{"formula": "LaOI", "sg": "P4/nmm", "xc": "r2SCAN", "total (electronic + ionic) dielectric constant": 11.7}
{"formula": "NaPO3NH3", "sg": "P63", "xc": "r2SCAN", "total (electronic + ionic) dielectric constant": 5.2}
{"formula": "TaAlO4", "sg": "C2/m", "xc": "r²SCAN+rVV10", "total (electronic + ionic) dielectric constant": 11.0}
{"formula": "Li2Si6O13", "sg": "Cc", "xc": "r²SCAN+rVV10", "total (electronic + ionic) dielectric constant": 4.1}
{"formula": "LiBeBr3", "sg": "C2/c", "xc": "r²SCAN+rVV10", "total (electronic + ionic) dielectric constant": 8.0}
{"formula": "Rb2GeBr2Cl2", "sg": "Fmm2", "xc": "r²SCAN+rVV10", "total (electronic + ionic) dielectric constant": 13.1}
{"formula": "Ni3Na2S4", "sg": "Fmmm", "xc": "r2SCAN", "total (electronic + ionic) dielectric constant": 17.8}
{"formula": "In2GaAlP4", "sg": "I-42m", "xc": "r2SCAN", "total (electronic + ionic) dielectric constant": 11.5}
{"formula": "BaNdO4B", "sg": "R32", "xc": "r2SCAN", "total (electronic + ionic) dielectric constant": 23.2}
{"formula": "GaCsSe2-mC16", "xc": "r²SCAN+rVV10", "total (electronic + ionic) dielectric constant": 7.6}
{"formula": "WLiO2N", "sg": "Cc", "xc": "r²SCAN+rVV10", "total (electronic + ionic) dielectric constant": 24.7}
{"formula": "BiTlCl4", "sg": "P2/c", "xc": "r²SCAN+rVV10", "total (electronic + ionic) dielectric constant": 13.3}